Simulation summary

When SiO2 (P3121) (α-quartz structure, in shear on (11-20) along [0001], other stresses relaxed) is calculated with RPBE (remark: the same calculation in r2SCAN missed its lab check; the functionals may not fail in the same way; the indices depend on the axes' setting, which may be turned 180° about c from the usual one; the crystal gives way abruptly), the ideal shear strength (first maximum of the true stress) is 18.1 GPa.